Simulation summary

Within DFT-PBE, LuSI (space group P4₂/mmc) is found to have a net moment of 0.0 μB/atom.
HfSnF₈ (space group C2/c) was studied in r2SCAN+rVV10, where its volume equals 13 Å³/atom.